Computed values

Q: What does r2SCAN give for Pd<sub>3</sub>Rh in Pm-3m (remark: doubtful: it includes the strain energy of another functional's geometry)?
A: The mixing energy relative to Pd and Rh in the Fm-3m structure is 81.81 meV/atom.